First-principles data

According to rev-vdW-DF2//r²SCAN+rVV10, the reaction MoCl5 → MoCl4* + Cl* at a full inhibitor layer of acetylacetone (enol) (bound by Hacac + OH* → C5H7O2* + H2O; 3.3 per nm²) on amorphous HfO2 with 6.7×10¹⁴ OH/cm² (surface cell area 1.19 nm²) (remark: not checked against measurements; one patch of a glass that a learned potential made; the top may be a constrained point on the way into the layer; the top of the way in, as none of the reaction's own was located) has an apparent barrier (transition state vs. separated reactants) of 1.53 eV and an ETS(inhibited) − ETS(uninhibited), each at its best site of 3.69 eV.